Calculated properties

Q: What does SevenNet-0 (machine-learned potential) give for the (110) face of Mg4Sc5Ni intermetallic in P4/mmm (9.0 Å thick film)?
A: The surface energy is 0.9 J/m².

Task: estimate the DFT-PBEsol result for a neutral Sc(Te) center in Sc2SbTe in R3m (28-atom supercell).
Answer: density of states within about 0.4 eV of the Fermi level 0.750 states/eV per atom

Task: estimate the DFT-r2SCAN result for the (100) face of TiV5 intermetallic in Cmmm (10.8 Å thick film).
Answer: density of states within about 0.2 eV of the Fermi level 1.557 states/eV per atom

Q: What does DFT (LDA) give for a Si(Ti) center in delta′-Ti2N in I41/amd (substituted fraction x = 1/20) (remark: doubtful: it includes the strain energy of another functional's geometry)?
A: The substitution energy is 2.9 eV.